Relaxed structures from a DFT study of Ti substituting for Si at the coincidence interface of Si-terminated CoSi2(111) with two sheets of graphene

They can include metastable forms and reference structures, such as a clean host or a free molecule. Learned potentials proposed many of the starting structures, and made any amorphous part.

A periodic cell (Co32Si63Ti), relaxed in r2SCAN+rVV10:
96
Lattice="10.6141 0 0 0 10.6141 0 0 0 10.6141" pbc="T T T"
Co 2.647 7.956 -0.001
Si 1.324 1.324 1.325
Si 3.944 1.327 1.327
Ti 6.63 1.33 1.327
Si 9.316 1.326 1.325
Si 1.323 3.987 1.327
Si 3.974 3.98 1.32
Si 6.63 4.016 1.327
Si 9.286 3.981 1.327
Si 1.324 6.63 1.323
Si 3.97 6.635 1.328
Si 6.63 6.631 1.322
Si 9.289 6.636 1.328
Si 1.322 9.283 1.326
Si 3.975 9.282 1.328
Si 6.63 9.258 1.327
Si 9.287 9.283 1.319
Co 0.008 2.66 2.657
Co 5.277 2.679 2.678
Co 2.645 5.31 2.652
Co 7.963 5.321 2.658
Co 5.297 7.947 2.659
Co 0.001 7.957 2.652
Co 2.636 10.607 2.659
Co 7.982 10.589 2.676
Si 1.322 1.33 3.985
Si 3.975 1.319 3.979
Si 6.628 1.327 4.013
Si 9.286 1.329 3.98
Si 1.325 3.981 3.982
Si 3.952 4.007 4.005
Si 6.635 3.981 3.979
Si 9.281 3.98 3.978
Si 1.322 6.635 3.982
Si 3.972 6.629 3.982
Si 6.63 6.636 3.986
Si 9.289 6.633 3.982
Si 1.322 9.28 3.982
Si 3.978 9.291 3.979
Si 6.626 9.283 3.98
Si 9.306 9.267 4.004
Co 0.001 0 5.31
Co 2.645 2.652 5.309
Co 7.962 2.66 5.317
Co 5.303 5.311 5.309
Co 10.612 5.307 5.307
Co 2.649 7.958 5.307
Co 7.957 7.957 5.31
Co 5.296 10.606 5.32
Si 1.324 1.322 6.63
Si 3.971 1.33 6.635
Si 6.632 1.323 6.631
Si 9.288 1.33 6.633
Si 1.323 3.984 6.633
Si 3.973 3.981 6.628
Si 6.629 3.988 6.634
Si 9.288 3.981 6.633
Si 1.324 6.631 6.631
Si 3.975 6.635 6.635
Si 6.631 6.63 6.631
Si 9.285 6.636 6.633
Si 1.323 9.287 6.635
Si 3.973 9.28 6.634
Si 6.629 9.283 6.634
Si 9.29 9.28 6.628
Co 5.298 2.66 7.946
Co 7.965 10.606 7.946
Co 2.646 0 7.955
Co 0.001 2.652 7.955
Co 2.649 5.306 7.958
Co 7.957 5.31 7.955
Co 5.303 7.956 7.955
Co 10.612 7.959 7.959
Si 1.323 1.329 9.281
Si 3.976 1.328 9.282
Si 6.631 1.327 9.255
Si 9.287 1.319 9.282
Si 1.321 3.982 9.28
Si 3.979 3.979 9.29
Si 6.627 3.98 9.281
Si 9.307 4.007 9.263
Si 1.324 6.635 9.286
Si 3.973 6.633 9.28
Si 6.63 6.636 9.282
Si 9.288 6.628 9.28
Si 1.327 9.28 9.28
Si 3.954 9.266 9.264
Si 6.635 9.282 9.282
Si 9.282 9.291 9.29
Co 2.637 2.66 10.606
Co 7.983 2.678 10.586
Co 0 5.311 10.613
Co 5.296 5.319 10.605
Co 7.964 7.947 10.606
Co 0.011 10.607 10.605
Co 5.28 10.588 10.588

A periodic cell (Co32Si63Ti), relaxed in r2SCAN+rVV10:
96
Lattice="10.6141 0 0 0 10.6141 0 0 0 10.6141" pbc="T T T"
Co 5.343 0.037 0.032
Co 2.714 2.643 0.01
Co 7.926 2.623 0.031
Co 0.003 5.296 0.002
Co 5.321 5.253 0.01
Co 2.667 7.963 0.004
Ti 5.413 2.55 0.104
Si 1.331 1.323 1.329
Si 9.344 1.355 1.302
Si 1.331 3.979 1.323
Si 9.31 3.982 1.332
Si 3.985 6.635 1.324
Si 6.642 6.634 1.329
Si 9.301 6.645 1.324
Si 1.308 6.654 1.338
Si 6.612 9.234 1.304
Si 1.319 9.279 1.327
Si 3.983 9.268 1.333
Si 9.248 9.328 1.3
Si 3.899 4.067 1.409
Si 3.889 1.204 1.457
Si 6.761 4.077 1.454
Co 7.815 0.149 2.504
Co 5.34 2.627 2.619
Co 10.563 8.014 2.646
Co 0.025 2.663 2.659
Co 2.634 5.329 2.679
Co 8.011 5.343 2.7
Co 5.3 7.939 2.659
Co 2.622 10.569 2.702
Si 9.244 1.353 3.931
Si 6.612 9.33 3.934
Si 9.195 9.386 3.886
Si 1.322 1.333 3.993
Si 3.984 1.321 3.999
Si 6.61 1.355 4.034
Si 1.33 3.986 4.001
Si 3.999 3.966 3.981
Si 6.645 3.982 3.999
Si 9.315 3.985 4.008
Si 3.975 6.634 4.001
Si 6.633 6.644 3.992
Si 1.299 6.666 3.967
Si 9.309 6.66 3.997
Si 1.3 9.271 3.994
Si 3.979 9.263 4.008
Co 10.561 0.011 5.253
Co 2.667 2.651 5.307
Co 7.97 2.664 5.329
Co 0.012 5.323 5.316
Co 5.313 5.298 5.307
Co 2.638 7.954 5.316
Co 7.956 8.015 5.252
Co 5.302 10.609 5.328
Si 1.308 1.313 6.611
Si 3.986 1.333 6.636
Si 6.641 1.323 6.631
Si 9.3 1.333 6.628
Si 1.329 3.976 6.635
Si 3.995 3.969 6.634
Si 6.631 3.98 6.637
Si 9.314 3.985 6.632
Si 1.332 6.63 6.636
Si 3.989 6.638 6.633
Si 6.652 6.653 6.61
Si 9.275 6.666 6.605
Si 1.299 9.305 6.606
Si 3.978 9.266 6.631
Si 6.634 9.279 6.625
Si 9.306 9.271 6.603
Co 7.99 5.328 7.939
Co 0.011 7.954 7.942
Co 2.636 10.588 7.94
Co 8.011 10.568 7.927
Co 5.32 2.643 8.016
Co 0.003 2.65 7.973
Co 2.649 5.317 7.953
Co 5.314 7.962 7.971
Si 3.9 1.245 9.2
Si 6.762 1.203 9.191
Si 3.923 4.045 9.227
Si 6.719 4.065 9.2
Si 1.331 1.333 9.293
Si 9.31 1.319 9.287
Si 1.333 3.969 9.297
Si 9.287 3.965 9.306
Si 1.327 6.639 9.295
Si 3.994 6.632 9.297
Si 6.632 6.634 9.291
Si 9.314 6.633 9.276
Si 1.329 9.264 9.279
Si 4.001 9.291 9.307
Si 6.646 9.267 9.286
Si 9.316 9.263 9.285
Co 7.97 7.939 10.604
Co 0.025 10.609 10.606

A periodic cell (C84Co36Si71Ti), relaxed in r2SCAN+rVV10 with the first 69 atoms held:
192
Lattice="5.6295 9.7506 0 -11.259 0 0 0 0 20.6422" pbc="T T T"
C -9.938 0.454 15.361
C -2.432 0.453 15.366
C -4.844 0.918 15.366
C -1.091 0.918 15.361
C -7.257 1.382 15.364
C -3.504 1.382 15.369
C -9.669 1.847 15.358
C -5.916 1.847 15.364
C -8.33 2.31 15.364
C -0.823 2.311 15.358
C -3.235 2.775 15.366
C 0.517 2.775 15.361
C -5.648 3.239 15.358
C -1.894 3.239 15.364
C -8.061 3.704 15.366
C -4.308 3.704 15.361
C -6.72 4.168 15.361
C 0.786 4.169 15.366
C -1.627 4.632 15.364
C 2.126 4.632 15.369
C -4.04 5.097 15.358
C -0.287 5.098 15.364
C -6.452 5.561 15.358
C -2.7 5.56 15.364
C -5.112 6.025 15.361
C 2.394 6.025 15.366
C -0.019 6.489 15.358
C 3.735 6.489 15.364
C -2.432 6.954 15.366
C 1.321 6.954 15.361
C -4.844 7.419 15.366
C -1.091 7.419 15.361
C -3.504 7.883 15.369
C 4.002 7.883 15.364
C -5.916 8.348 15.364
C 1.59 8.347 15.358
C -0.823 8.812 15.358
C 2.929 8.811 15.364
C -3.236 9.276 15.366
C 0.517 9.275 15.361
C -1.895 9.74 15.364
C 5.611 9.74 15.358
Si -9.134 0.296 18.769
Si -5.378 0.299 18.769
Si -1.629 0.3 18.769
Si -3.504 3.547 18.769
Si 0.252 3.55 18.769
Si -7.258 3.551 18.769
Si -5.378 6.8 18.769
Si -1.629 6.801 18.769
Si 2.125 6.797 18.769
Co -9.133 2.464 19.424
Co -5.382 2.466 19.424
Co -1.626 2.467 19.424
Co -7.255 5.717 19.424
Co -3.503 5.714 19.424
Co 0.248 5.716 19.424
Co -5.382 8.966 19.424
Co -1.626 8.968 19.424
Co 2.126 8.964 19.424
Si -7.257 1.382 20.189
Si -3.504 1.382 20.186
Si 0.249 1.382 20.189
Si -5.38 4.632 20.189
Si -1.627 4.632 20.189
Si 2.126 4.632 20.186
Si -3.504 7.883 20.186
Si 0.249 7.883 20.189
Si 4.002 7.883 20.189
Si -9.134 2.464 1.068
Si -5.382 2.464 1.067
Si -1.628 2.465 1.069
Si -7.257 5.714 1.067
Si -3.505 5.714 1.068
Si 0.248 5.715 1.07
Si -5.381 8.964 1.069
Si -1.627 8.964 1.07
Si 2.124 8.964 1.069
Co -7.258 1.381 1.849
Co -3.503 1.381 1.848
Co 0.249 1.381 1.848
Co -5.381 4.631 1.844
Co -1.627 4.63 1.85
Co 2.125 4.63 1.848
Co -3.504 7.882 1.848
Co 4.002 7.882 1.849
Co 0.249 7.882 1.854
Si -9.135 0.298 2.585
Si -5.38 0.299 2.583
Si -1.626 0.298 2.585
Si -7.256 3.549 2.585
Si -3.505 3.549 2.586
Si 0.249 3.546 2.584
Si -5.381 6.796 2.586
Si -1.629 6.797 2.584
Si 2.127 6.797 2.583
Si -3.513 1.371 4.149
Si -5.389 4.622 4.141
Si 2.116 4.621 4.149
Si -3.513 7.872 4.149
Si -7.267 1.371 4.151
Si 0.239 1.371 4.152
Si -1.637 4.621 4.151
Si 0.239 7.87 4.154
Si 3.993 7.871 4.15
Co -9.144 0.288 4.893
Co -5.391 0.29 4.89
Co -1.637 0.287 4.893
Co -7.266 3.539 4.886
Co -3.514 3.538 4.888
Co 0.239 3.537 4.893
Co -5.389 6.788 4.888
Co -1.64 6.786 4.891
Co 2.118 6.786 4.89
Si -9.135 2.46 5.658
Si -5.39 2.467 5.654
Si -1.645 2.459 5.659
Si -7.254 5.698 5.655
Si -3.525 5.698 5.657
Si 0.24 5.703 5.659
Si -5.389 8.946 5.659
Si -1.639 8.955 5.659
Si 2.117 8.956 5.659
Si -9.139 0.284 7.191
Si -5.391 0.273 7.187
Si -1.641 0.284 7.19
Si -7.248 3.548 7.201
Si -3.532 3.548 7.202
Si 0.239 3.541 7.19
Si -5.389 6.766 7.202
Si -1.625 6.793 7.188
Si 2.105 6.795 7.187
Co -9.151 2.448 7.937
Co -1.629 2.448 7.938
Co -5.392 2.464 7.946
Co -7.256 5.699 7.946
Co -3.522 5.697 7.948
Co 0.24 5.702 7.948
Co -5.391 8.962 7.939
Co -1.639 8.954 7.947
Co 2.117 8.955 7.947
Si -7.255 1.373 8.579
Si -3.526 1.374 8.57
Si 0.24 1.37 8.589
Si -1.646 4.629 8.581
Si 2.126 4.629 8.571
Si -3.51 7.858 8.572
Si 0.239 7.871 8.601
Si 3.987 7.859 8.58
Ti -5.391 4.62 8.951
C -5.435 4.603 11.826
C -4.629 2.278 11.924
C -7.045 2.744 11.922
C -3.289 2.745 11.94
C -5.704 3.204 11.873
C -8.117 3.674 11.941
C -3.019 4.138 11.919
C -7.851 5.069 11.925
C -4.088 5.07 11.87
C -6.512 5.537 11.873
C -3.824 6.464 11.922
C -6.24 6.928 11.922
C -4.898 7.391 11.94
C -6.238 0.424 11.973
C -2.486 0.425 11.99
C -8.653 0.889 11.987
C -4.898 0.887 11.966
C -7.312 1.352 11.96
C 0.195 1.353 12.006
C -9.724 1.818 11.997
C -2.217 1.818 11.981
C -0.877 2.282 11.997
C 1.803 3.21 11.981
C -0.608 3.674 11.987
C 0.731 4.139 11.989
C -1.68 4.604 11.959
C 0.998 5.532 11.988
C -1.413 5.998 11.972
C 2.337 5.997 11.966
C -0.074 6.46 11.995
C -2.484 6.927 11.964
C 2.606 7.39 11.973
C 0.195 7.854 11.998
C 3.947 7.855 11.961
C -2.217 8.32 11.987
C 1.535 8.318 11.995
C -4.631 8.783 11.981
C -0.878 8.783 11.996
C -3.29 9.247 11.989
C 4.216 9.248 11.988
C 1.804 9.71 11.988
C 5.556 9.711 11.997

A periodic cell (C84Co36Si71Ti), relaxed in r2SCAN+rVV10 with the first 69 atoms held:
192
Lattice="5.6295 9.7506 0 -11.259 0 0 0 0 20.6422" pbc="T T T"
C -9.938 0.454 15.361
C -2.432 0.453 15.366
C -4.844 0.918 15.366
C -1.091 0.918 15.361
C -7.257 1.382 15.364
C -3.504 1.382 15.369
C -9.669 1.847 15.358
C -5.916 1.847 15.364
C -8.33 2.31 15.364
C -0.823 2.311 15.358
C -3.235 2.775 15.366
C 0.517 2.775 15.361
C -5.648 3.239 15.358
C -1.894 3.239 15.364
C -8.061 3.704 15.366
C -4.308 3.704 15.361
C -6.72 4.168 15.361
C 0.786 4.169 15.366
C -1.627 4.632 15.364
C 2.126 4.632 15.369
C -4.04 5.097 15.358
C -0.287 5.098 15.364
C -6.452 5.561 15.358
C -2.7 5.56 15.364
C -5.112 6.025 15.361
C 2.394 6.025 15.366
C -0.019 6.489 15.358
C 3.735 6.489 15.364
C -2.432 6.954 15.366
C 1.321 6.954 15.361
C -4.844 7.419 15.366
C -1.091 7.419 15.361
C -3.504 7.883 15.369
C 4.002 7.883 15.364
C -5.916 8.348 15.364
C 1.59 8.347 15.358
C -0.823 8.812 15.358
C 2.929 8.811 15.364
C -3.236 9.276 15.366
C 0.517 9.275 15.361
C -1.895 9.74 15.364
C 5.611 9.74 15.358
Si -9.134 0.296 18.769
Si -5.378 0.299 18.769
Si -1.629 0.3 18.769
Si -3.504 3.547 18.769
Si 0.252 3.55 18.769
Si -7.258 3.551 18.769
Si -5.378 6.8 18.769
Si -1.629 6.801 18.769
Si 2.125 6.797 18.769
Co -9.133 2.464 19.424
Co -5.382 2.466 19.424
Co -1.626 2.467 19.424
Co -7.255 5.717 19.424
Co -3.503 5.714 19.424
Co 0.248 5.716 19.424
Co -5.382 8.966 19.424
Co -1.626 8.968 19.424
Co 2.126 8.964 19.424
Si -7.257 1.382 20.189
Si -3.504 1.382 20.186
Si 0.249 1.382 20.189
Si -5.38 4.632 20.189
Si -1.627 4.632 20.189
Si 2.126 4.632 20.186
Si -3.504 7.883 20.186
Si 0.249 7.883 20.189
Si 4.002 7.883 20.189
Si -9.136 2.465 1.066
Si -5.382 2.466 1.065
Si -1.628 2.465 1.071
Si -7.258 5.714 1.071
Si -3.506 5.713 1.066
Si 0.249 5.713 1.066
Si -5.383 8.963 1.067
Si -1.629 8.964 1.069
Si 2.127 8.963 1.066
Co -7.258 1.382 1.849
Co -3.508 1.379 1.834
Co 0.251 1.379 1.837
Co -5.381 4.631 1.848
Co -1.628 4.634 1.838
Co 2.125 4.631 1.844
Co -3.505 7.881 1.847
Co 0.249 7.881 1.849
Co 4.002 7.881 1.848
Si -9.133 0.297 2.583
Si -5.382 0.297 2.583
Si -1.629 0.304 2.591
Si -7.259 3.542 2.583
Si -3.499 3.544 2.592
Si 0.243 3.545 2.592
Si -5.376 6.8 2.584
Si -1.628 6.799 2.583
Si 2.119 6.8 2.583
Si -3.527 1.364 4.134
Si 0.249 1.365 4.137
Si -5.419 4.637 4.143
Si -1.638 4.633 4.138
Si 2.138 4.635 4.141
Si 3.991 7.839 4.143
Si -3.518 7.869 4.15
Si -7.268 1.372 4.151
Si 0.239 7.869 4.151
Co -1.639 0.249 4.891
Co -9.136 0.281 4.886
Co -5.4 0.282 4.885
Co -7.269 3.538 4.891
Co -3.548 3.556 4.892
Co 0.268 3.555 4.894
Co -5.392 6.788 4.893
Co -1.639 6.797 4.885
Co 2.115 6.787 4.891
Si -9.146 2.449 5.668
Si -5.391 2.449 5.667
Ti -1.642 2.451 5.727
Si -7.268 5.704 5.673
Si -3.509 5.706 5.668
Si 0.233 5.707 5.668
Si -5.387 8.958 5.668
Si -1.638 8.955 5.668
Si 2.11 8.957 5.667
Si -9.148 0.287 7.187
Si -5.389 0.289 7.186
Si -1.64 0.251 7.231
Si -7.269 3.537 7.194
Si -3.545 3.554 7.231
Si 0.265 3.552 7.23
Si -5.394 6.785 7.195
Si -1.639 6.781 7.187
Si 2.115 6.785 7.194
Co -9.132 2.448 7.955
Co -5.407 2.448 7.955
Co -7.269 5.701 7.955
Co -3.521 5.716 7.956
Co 0.241 5.716 7.957
Co -5.383 8.941 7.957
Co 2.102 8.941 7.955
Co -1.639 8.952 7.955
Co -1.64 2.451 8.063
Si -7.27 1.358 8.613
Si -3.532 1.359 8.613
Si 0.251 1.359 8.614
Si -5.394 4.619 8.608
Si -1.64 4.635 8.621
Si 2.113 4.618 8.606
Si -3.507 7.874 8.605
Si 0.228 7.873 8.606
Si 3.988 7.868 8.614
C -6.256 0.416 12.007
C -2.503 0.417 12.01
C -8.67 0.881 12.007
C -4.916 0.88 12.009
C -7.329 1.345 12.002
C 0.177 1.345 12.016
C -9.741 1.809 12.013
C -2.235 1.81 12.014
C -4.648 2.274 12.012
C -0.895 2.274 12.018
C -7.06 2.739 12.007
C -3.308 2.738 12.012
C -5.72 3.202 12.013
C 1.786 3.202 12.01
C -8.133 3.667 12.009
C -0.627 3.666 12.012
C -3.04 4.131 12.011
C 0.713 4.13 12.01
C -5.452 4.595 12.015
C -1.699 4.595 12.007
C -7.865 5.06 12.01
C -4.111 5.06 12.014
C -6.525 5.524 12.013
C 0.981 5.524 12.011
C -1.431 5.989 12.009
C 2.321 5.988 12.008
C -3.843 6.452 12.011
C -0.091 6.452 12.014
C -6.256 6.916 12.008
C -2.503 6.917 12.01
C -4.916 7.381 12.009
C 2.589 7.381 12.007
C 0.177 7.845 12.014
C 3.93 7.845 12.003
C -2.235 8.31 12.011
C 1.518 8.31 12.012
C -4.649 8.774 12.011
C -0.895 8.774 12.013
C -3.308 9.238 12.009
C 4.199 9.239 12.008
C 1.786 9.702 12.011
C 5.538 9.702 12.014

A periodic cell (C84Co36Si71Ti), relaxed in r2SCAN+rVV10 with the first 69 atoms held:
192
Lattice="5.6295 9.7506 0 -11.259 0 0 0 0 20.6422" pbc="T T T"
C -9.938 0.454 15.361
C -2.432 0.453 15.366
C -4.844 0.918 15.366
C -1.091 0.918 15.361
C -7.257 1.382 15.364
C -3.504 1.382 15.369
C -9.669 1.847 15.358
C -5.916 1.847 15.364
C -8.33 2.31 15.364
C -0.823 2.311 15.358
C -3.235 2.775 15.366
C 0.517 2.775 15.361
C -5.648 3.239 15.358
C -1.894 3.239 15.364
C -8.061 3.704 15.366
C -4.308 3.704 15.361
C -6.72 4.168 15.361
C 0.786 4.169 15.366
C -1.627 4.632 15.364
C 2.126 4.632 15.369
C -4.04 5.097 15.358
C -0.287 5.098 15.364
C -6.452 5.561 15.358
C -2.7 5.56 15.364
C -5.112 6.025 15.361
C 2.394 6.025 15.366
C -0.019 6.489 15.358
C 3.735 6.489 15.364
C -2.432 6.954 15.366
C 1.321 6.954 15.361
C -4.844 7.419 15.366
C -1.091 7.419 15.361
C -3.504 7.883 15.369
C 4.002 7.883 15.364
C -5.916 8.348 15.364
C 1.59 8.347 15.358
C -0.823 8.812 15.358
C 2.929 8.811 15.364
C -3.236 9.276 15.366
C 0.517 9.275 15.361
C -1.895 9.74 15.364
C 5.611 9.74 15.358
Si -9.134 0.296 18.769
Si -5.378 0.299 18.769
Si -1.629 0.3 18.769
Si -3.504 3.547 18.769
Si 0.252 3.55 18.769
Si -7.258 3.551 18.769
Si -5.378 6.8 18.769
Si -1.629 6.801 18.769
Si 2.125 6.797 18.769
Co -9.133 2.464 19.424
Co -5.382 2.466 19.424
Co -1.626 2.467 19.424
Co -7.255 5.717 19.424
Co -3.503 5.714 19.424
Co 0.248 5.716 19.424
Co -5.382 8.966 19.424
Co -1.626 8.968 19.424
Co 2.126 8.964 19.424
Si -7.257 1.382 20.189
Si -3.504 1.382 20.186
Si 0.249 1.382 20.189
Si -5.38 4.632 20.189
Si -1.627 4.632 20.189
Si 2.126 4.632 20.186
Si -3.504 7.883 20.186
Si 0.249 7.883 20.189
Si 4.002 7.883 20.189
Si -9.134 2.464 1.068
Si -5.382 2.464 1.068
Si -1.628 2.464 1.067
Si -7.257 5.715 1.069
Si -3.504 5.713 1.067
Si 0.248 5.714 1.067
Si -5.382 8.964 1.069
Si -1.628 8.964 1.069
Si 2.126 8.963 1.069
Co -7.257 1.381 1.848
Co -3.505 1.38 1.847
Co 0.25 1.38 1.849
Co -5.382 4.63 1.849
Co -1.628 4.63 1.843
Co 2.127 4.63 1.847
Co -3.504 7.882 1.847
Co 0.249 7.882 1.849
Co 4.002 7.881 1.853
Si -9.132 0.298 2.584
Si -5.382 0.298 2.584
Si -1.628 0.299 2.582
Si -7.258 3.545 2.584
Si -3.503 3.548 2.584
Si 0.248 3.549 2.584
Si -5.379 6.797 2.582
Si -1.628 6.796 2.584
Si 2.124 6.796 2.583
Si -3.514 1.37 4.148
Si 0.24 1.37 4.15
Si -5.39 4.62 4.15
Si -1.637 4.621 4.14
Si 2.117 4.62 4.148
Si -3.513 7.871 4.148
Si -7.267 1.371 4.151
Si 0.24 7.871 4.15
Si 3.992 7.87 4.153
Co -9.142 0.287 4.893
Co -5.391 0.288 4.893
Co -1.637 0.289 4.889
Co -7.267 3.537 4.893
Co -3.513 3.537 4.885
Co 0.239 3.538 4.885
Co -5.388 6.786 4.889
Co -1.637 6.787 4.885
Co 2.113 6.786 4.89
Si -9.151 2.459 5.657
Si -5.381 2.459 5.657
Si -1.636 2.466 5.651
Si -7.266 5.702 5.658
Si -3.502 5.697 5.652
Si 0.228 5.698 5.654
Si -1.636 8.945 5.657
Si -5.388 8.955 5.658
Si 2.115 8.955 5.658
Si -9.146 0.284 7.19
Si -5.387 0.284 7.19
Si -1.636 0.27 7.186
Si -7.266 3.54 7.19
Si -3.495 3.546 7.198
Si 0.223 3.547 7.198
Si -5.403 6.794 7.185
Si -1.637 6.766 7.198
Si 2.13 6.794 7.186
Co -9.135 2.448 7.936
Co -5.397 2.447 7.937
Co -1.636 2.462 7.943
Co -7.266 5.701 7.947
Co -3.505 5.697 7.942
Co 0.231 5.698 7.945
Co -5.388 8.953 7.947
Co -1.637 8.962 7.937
Co 2.115 8.954 7.946
Si -7.267 1.37 8.595
Si -3.5 1.374 8.57
Si 0.227 1.372 8.57
Si -5.38 4.629 8.57
Si 2.107 4.629 8.571
Si -3.517 7.857 8.57
Si 0.244 7.858 8.571
Si 3.992 7.87 8.606
Ti -1.638 4.62 8.938
C -1.758 4.58 11.831
C -0.953 2.254 11.935
C -3.368 2.72 11.932
C -0.681 3.647 11.874
C -3.104 4.114 11.881
C 0.659 4.116 11.926
C -4.174 5.045 11.938
C 0.925 5.51 11.95
C -1.488 5.979 11.874
C -0.146 6.439 11.933
C -2.564 6.905 11.928
C -6.315 0.4 11.991
C -2.562 0.401 11.988
C -8.728 0.866 11.989
C -4.975 0.864 11.989
C -7.387 1.33 11.988
C 0.12 1.328 11.976
C -9.799 1.794 11.978
C -2.293 1.793 11.953
C -4.708 2.257 11.972
C -7.118 2.723 11.991
C -5.779 3.186 11.983
C 1.73 3.186 11.967
C -8.19 3.652 11.988
C -5.512 4.58 11.98
C -7.923 5.045 11.996
C -6.584 5.509 12.001
C 2.264 5.974 11.986
C -3.903 6.438 11.953
C -6.315 6.901 11.998
C -4.975 7.366 11.987
C 2.531 7.366 11.996
C 0.12 7.832 11.976
C 3.872 7.83 12
C -2.294 8.297 11.969
C 1.46 8.295 11.997
C -4.707 8.759 11.995
C -0.954 8.759 11.98
C -3.367 9.224 11.987
C 4.141 9.223 11.998
C 1.728 9.687 11.995
C 5.48 9.686 11.998

A periodic cell (C84Co36Si71Ti), relaxed in r2SCAN+rVV10 with the first 69 atoms held:
192
Lattice="5.6295 9.7506 0 -11.259 0 0 0 0 20.6422" pbc="T T T"
C -9.938 0.454 15.361
C -2.432 0.453 15.366
C -4.844 0.918 15.366
C -1.091 0.918 15.361
C -7.257 1.382 15.364
C -3.504 1.382 15.369
C -9.669 1.847 15.358
C -5.916 1.847 15.364
C -8.33 2.31 15.364
C -0.823 2.311 15.358
C -3.235 2.775 15.366
C 0.517 2.775 15.361
C -5.648 3.239 15.358
C -1.894 3.239 15.364
C -8.061 3.704 15.366
C -4.308 3.704 15.361
C -6.72 4.168 15.361
C 0.786 4.169 15.366
C -1.627 4.632 15.364
C 2.126 4.632 15.369
C -4.04 5.097 15.358
C -0.287 5.098 15.364
C -6.452 5.561 15.358
C -2.7 5.56 15.364
C -5.112 6.025 15.361
C 2.394 6.025 15.366
C -0.019 6.489 15.358
C 3.735 6.489 15.364
C -2.432 6.954 15.366
C 1.321 6.954 15.361
C -4.844 7.419 15.366
C -1.091 7.419 15.361
C -3.504 7.883 15.369
C 4.002 7.883 15.364
C -5.916 8.348 15.364
C 1.59 8.347 15.358
C -0.823 8.812 15.358
C 2.929 8.811 15.364
C -3.236 9.276 15.366
C 0.517 9.275 15.361
C -1.895 9.74 15.364
C 5.611 9.74 15.358
Si -9.134 0.296 18.769
Si -5.378 0.299 18.769
Si -1.629 0.3 18.769
Si -3.504 3.547 18.769
Si 0.252 3.55 18.769
Si -7.258 3.551 18.769
Si -5.378 6.8 18.769
Si -1.629 6.801 18.769
Si 2.125 6.797 18.769
Co -9.133 2.464 19.424
Co -5.382 2.466 19.424
Co -1.626 2.467 19.424
Co -7.255 5.717 19.424
Co -3.503 5.714 19.424
Co 0.248 5.716 19.424
Co -5.382 8.966 19.424
Co -1.626 8.968 19.424
Co 2.126 8.964 19.424
Si -7.257 1.382 20.189
Si -3.504 1.382 20.186
Si 0.249 1.382 20.189
Si -5.38 4.632 20.189
Si -1.627 4.632 20.189
Si 2.126 4.632 20.186
Si -3.504 7.883 20.186
Si 0.249 7.883 20.189
Si 4.002 7.883 20.189
Si -9.134 2.463 1.069
Si -5.381 2.463 1.07
Si -1.628 2.464 1.069
Si -7.257 5.714 1.068
Si -3.505 5.714 1.067
Si 0.248 5.714 1.069
Si -5.381 8.963 1.068
Si -1.628 8.964 1.068
Si 2.125 8.964 1.07
Co 0.249 1.381 1.85
Co -5.382 4.631 1.85
Co 2.125 4.631 1.847
Co -3.505 7.88 1.843
Co 0.25 7.88 1.85
Co -7.258 1.382 1.851
Co -3.504 1.381 1.851
Co -1.627 4.631 1.85
Co 4.001 7.88 1.85
Si -9.134 0.295 2.587
Si -5.382 0.297 2.583
Si -1.627 0.297 2.583
Si -7.259 3.549 2.584
Si -3.504 3.549 2.583
Si 0.251 3.548 2.584
Si -5.379 6.798 2.587
Si -1.629 6.799 2.587
Si 2.125 6.795 2.584
Si -3.513 7.871 4.141
Si -7.267 1.37 4.151
Si -3.514 1.369 4.152
Si 0.24 1.37 4.151
Si -5.391 4.622 4.151
Si -1.637 4.621 4.151
Si 2.116 4.62 4.151
Si 0.239 7.87 4.151
Si 3.993 7.87 4.151
Co -9.143 0.285 4.89
Co -5.394 0.285 4.891
Co -1.635 0.285 4.89
Co -7.268 3.537 4.893
Co -3.514 3.539 4.89
Co 0.24 3.538 4.893
Co -5.389 6.789 4.889
Co -1.638 6.788 4.889
Co 2.116 6.786 4.893
Si -9.143 2.445 5.658
Si -5.392 2.455 5.659
Si -1.635 2.454 5.659
Si -7.258 5.709 5.658
Si -3.514 5.716 5.657
Si 0.232 5.709 5.659
Si -5.379 8.948 5.659
Si -1.648 8.947 5.659
Si 2.116 8.952 5.659
Si -9.142 0.262 7.205
Si -5.379 0.293 7.188
Si -1.648 0.291 7.187
Si -7.263 3.533 7.191
Si -3.513 3.522 7.187
Si 0.235 3.534 7.19
Si -5.369 6.8 7.205
Si -1.657 6.797 7.204
Si 2.117 6.79 7.191
Co -9.144 2.461 7.936
Co -5.391 2.452 7.947
Co -1.636 2.452 7.947
Co -7.273 5.698 7.936
Co -3.514 5.712 7.95
Co 0.247 5.697 7.938
Co 2.115 8.951 7.946
Co -5.381 8.948 7.952
Co -1.646 8.946 7.952
Si -7.263 1.357 8.581
Si -3.513 1.369 8.599
Si 0.236 1.359 8.573
Si -5.379 4.622 8.572
Si -1.65 4.621 8.58
Si 2.116 4.619 8.586
Si 0.232 7.877 8.573
Si 4 7.879 8.58
Ti -3.51 7.869 8.96
C -8.695 0.883 11.923
C -7.354 1.344 11.95
C -4.138 5.053 11.937
C -1.453 5.984 11.924
C -3.87 6.447 11.879
C -6.286 6.913 11.933
C -2.527 6.913 11.871
C -4.946 7.377 11.881
C -2.258 8.31 11.87
C -4.678 8.774 11.879
C -0.917 8.774 11.931
C -3.334 9.24 11.87
C 5.509 9.703 11.938
C -6.281 0.415 11.957
C -2.53 0.415 11.989
C -4.942 0.879 11.986
C 0.15 1.344 11.965
C -9.767 1.809 11.959
C -2.261 1.808 11.992
C -4.674 2.272 11.991
C -0.922 2.272 11.988
C -7.086 2.737 11.979
C -3.334 2.736 11.987
C -5.746 3.199 11.988
C 1.76 3.201 11.982
C -8.159 3.665 11.985
C -0.652 3.664 11.979
C -3.066 4.128 11.959
C 0.687 4.129 11.983
C -5.478 4.592 11.967
C -1.724 4.592 11.951
C -7.891 5.058 11.985
C -6.552 5.522 11.965
C 0.955 5.522 11.982
C 2.296 5.986 11.985
C -0.116 6.45 11.958
C 2.563 7.379 11.98
C 0.152 7.844 11.962
C 3.903 7.843 11.956
C 1.492 8.308 11.986
C 4.172 9.238 11.963
C 1.76 9.701 11.991
